DFT results

1. (101)-oriented In4MnRh5 surface in P4/mmm, 6.2 Å thin film: r²SCAN mean distance to the nearest neighbour 2.615 Å, distance between the film's outermost nuclei 5.408 Å, shortest distance between two atoms 2.506 Å
2. (110)-oriented AuCu4 surface in I4/m, 12.4 Å thin film: r²SCAN mean distance to the nearest neighbour 2.511 Å, distance between the film's outermost nuclei 11.26 Å, shortest distance between two atoms 2.454 Å
3. (11-20)-oriented RbSTl surface in P3m1, 6.4 Å thin film: HSE mean distance to the nearest neighbour 2.858 Å, distance between the film's outermost nuclei 4.773 Å, shortest distance between two atoms 2.624 Å
4. (10-10)-oriented CTa2 surface in P-31m, 10.9 Å thin film: r²SCAN mean distance to the nearest neighbour 2.123 Å, distance between the film's outermost nuclei 9.325 Å, shortest distance between two atoms 2.018 Å
5. (11-20)-oriented As2K5Rb surface in P3m1, 5.8 Å thin film: r²SCAN mean distance to the nearest neighbour 3.320 Å, distance between the film's outermost nuclei 3.823 Å, shortest distance between two atoms 3.220 Å
6. (010)-oriented CoNiSi2Ti2 surface in Pmc21, 6.9 Å thin film: r²SCAN mean distance to the nearest neighbour 2.353 Å, distance between the film's outermost nuclei 5.539 Å, shortest distance between two atoms 2.236 Å
7. (100)-oriented CCrGeMn2 surface in I4/mcm, 7.8 Å thin film: GGA-PBEsol mean distance to the nearest neighbour 1.994 Å, distance between the film's outermost nuclei 6.831 Å, shortest distance between two atoms 1.826 Å
8. (110)-oriented InPtY2 surface in P4/mmm, 7.5 Å thin film: r²SCAN mean distance to the nearest neighbour 3.017 Å, distance between the film's outermost nuclei 5.040 Å, shortest distance between two atoms 2.791 Å
9. (100)-oriented AsGaIn2P2 surface in I-4m2, 8.2 Å thin film: HSE mean distance to the nearest neighbour 2.463 Å, distance between the film's outermost nuclei 6.805 Å, shortest distance between two atoms 2.340 Å
10. CaPdMnGe2 in I-4m2, (100) surface, 6.2 Å film: r²SCAN mean distance to the nearest neighbour 2.598 Å, distance between the film's outermost nuclei 4.401 Å, shortest distance between two atoms 2.447 Å
11. Hf4AuSnN2 in P-6m2, (11-20) surface, 4.8 Å film: r²SCAN mean distance to the nearest neighbour 2.328 Å, distance between the film's outermost nuclei 3.859 Å, shortest distance between two atoms 2.074 Å
12. Fe4Ni in R-3m, (0001) surface, 10.0 Å film: r²SCAN mean distance to the nearest neighbour 2.521 Å, distance between the film's outermost nuclei 8.218 Å, shortest distance between two atoms 2.496 Å
13. blossite (Cu2O7V2), (010)-oriented surface, 5.1 Å thin film: HSE (remark: not the ground state) mean distance to the nearest neighbour 1.714 Å, distance between the film's outermost nuclei 4.127 Å, shortest distance between two atoms 1.671 Å
14. (010)-oriented Sb2Sr surface in P21/m, 13.0 Å thin film: GGA-PBEsol mean distance to the nearest neighbour 3.008 Å, distance between the film's outermost nuclei 11.19 Å, shortest distance between two atoms 2.817 Å
15. SrN in C2/m, (001) surface, 19.9 Å film: r²SCAN mean distance to the nearest neighbour 2.204 Å, distance between the film's outermost nuclei 18.49 Å, shortest distance between two atoms 1.208 Å
16. (110)-oriented CoGa4Rh3 surface in P4/mmm, 10.5 Å thin film: r²SCAN (remark: doubtful) mean distance to the nearest neighbour 2.516 Å, distance between the film's outermost nuclei 8.743 Å, shortest distance between two atoms 2.415 Å